Simulation summary

ordered K₀.₅Na₀.₅H₂N in #6 / r2SCAN+D4 (remark: doubtful: the cell and its end members may not have kept one structure) / mixing enthalpy with respect to P21/m KH₂N and P21/m NaH₂N: 26.81 meV/atom